Calculated properties

| Compound | Space group | Functional | Average volume per atom [Å^3/atom] |
|---|---|---|---|
| GeO4Pd | P2/m, monoclinic | DFT (r2SCAN) | 10.0 |